## AlSiS [R-3m], temperature: 300
Boltzmann equation in the hybrid HSE06+D3 results
HSE06-BTE ⟨κl⟩ at 300 K: 27.91 W/mK
HSE06-BTE phonon thermal conductivity at 300 K, minimised over all directions: 4.17 W/mK
ratio of κL along the most conductive direction to that along the least conductive at 300 K (Boltzmann transport, HSE06): 9.54
mean frequency-normalised phonon linewidth at 300 K from HSE06 Boltzmann transport: 0.50 %
κC/(κP + κC) at 300 K (phonon BTE, HSE06): 0.00 %

## hafnium oxide [Pbcn], start: r²SCAN, carriers: holes
G₀W₀@r²SCAN, with spin-orbit coupling where it matters, at 300 K results
hole DOS effective mass (G0W0): 8.25 m₀

## rubidium praseodymium selenide (RbPrSe₄) [C2]
r²SCAN+rVV10 results
bulk modulus K: 31 GPa

## cobalt tin niobium oxide (CoSnNb₂O₈) [C2/m]
r²SCAN+U results
ρ_calc: 5.83 g/cc
energy above the lowest-energy combination of other phases: 36 meV/atom

## tristrontium tungstate [Pnma], temperature: 300
Boltzmann equation in r²SCAN+U results
r2SCAN+U direction-averaged lattice thermal conductivity κL at 300 K: 1.39 W/mK
smallest principal value of the lattice thermal conductivity tensor at 300 K from the Boltzmann transport equation with r²SCAN+U: 1.35 W/mK
lattice thermal conductivity anisotropy κ_max/κ_min at 300 K (r2SCAN+U, BTE): 1.08
mean phonon Γ/ω (r2SCAN+U, 300 K): 3.9 %
coherence fraction κC/κL at 300 K (r2SCAN+U, BTE): 40.82 %

## LiAgAl2S4 [I-4]
r2SCAN results
mean atomic volume: 20.5 Å^3/atom

## Sb₂Si₂O₇ [Fdd2]
r2SCAN results
ρ_calc: 3.53 g/cc
energy above the lowest-energy combination of other phases: 42 meV/atom
cohesive energy: 5.37 eV per atom

## titanium vanadium oxide (TiVO₄) [I4₁md]
r²SCAN+U results
ρ_calc: 4.45 g/cc
energy above the lowest-energy combination of other phases: 21 meV/atom

## sodium niobium oxide (NaNbO₂) [R3m]
r2SCAN results
shear modulus: 102 GPa
Young's modulus E: 251 GPa

## MgTiNb2N4 [R-3m]
a learned potential, on a structure that the potential relaxed and DFT didn't results
volume after relaxation with a machine-learning interatomic potential instead of DFT: 10.13 Å^3/atom
ΔEf with both energy and relaxation from an ML potential instead of DFT: -1.311 eV per atom
MLIP energy above competing phases (MLIP-relaxed structure, no DFT relaxation): 138 meV/atom

## chalcopyrite AgAlSe2 [I-42d], (102) surface
r2SCAN results
specific surface energy: 0.46 J/m^2

## lithium gallium aluminum oxide (LiGa₂Al₃O₈) [P4₃32]
r2SCAN results
formation energy: -2.83 eV per atom

## indium aluminum fluoride (InAl₂F₉) [P321]
r2SCAN results
mean atomic volume: 12.2 Å^3/atom

## Si₃C₂S₂ (001) surface [P4̄m2]
r²SCAN+rVV10 results
specific surface energy: 0.17 J/m^2

## lithium cadmium chloride (Li₂CdCl₄) [P4₁22]
r2SCAN results
bulk modulus K: 30 GPa

## NiSeS [Imma]
r²SCAN+rVV10 results
ρ_calc: 5.16 g/cc
energy above the lowest-energy combination of other phases: 72 meV/atom
cohesive energy: 3.89 eV per atom
electronic density of states at the Fermi level N(EF): 0.32 per eV per atom

## Al₂PON₃ (001) surface [P2₁/m]
r2SCAN results
VBM depth below vacuum: 8.02 eV

## lithium nickel oxide (Li₂NiO₂) [P3̄m1]
r²SCAN+U results
shear modulus: 83 GPa
Young's modulus E: 206 GPa

## yttrium technetium silicide (YTc₃Si₂) [Cccm]
r²SCAN+rVV10 results
formation energy: -0.47 eV per atom

## lithium bismuth tin telluride (LiBiSnTe₃) [Imm2]
r²SCAN+rVV10 results
calculated band-gap energy: 0.00 eV

## IrIn2 [Fddd]
r²SCAN, from the optical spectrum results
conduction-electron plasma energy: 4.63 eV

## indium gallium aluminum phosphide (In₂GaAlP₄) [I4̄2m], (100)-oriented surface
r2SCAN results
specific surface energy: 0.97 J/m^2

## titanium chromium germanide (Ti₃Cr₂Ge₃) [P6₃/mcm]
r2SCAN results
ρ_calc: 6.40 g/cc
energy above the lowest-energy combination of other phases: 30 meV/atom
cohesive energy: 4.56 eV per atom
electronic density of states at the Fermi level N(EF): 0.87 per eV per atom

## niobium vanadium oxide (NbV₅O₁₅) [Cm]
r2SCAN results
formation energy: -2.49 eV per atom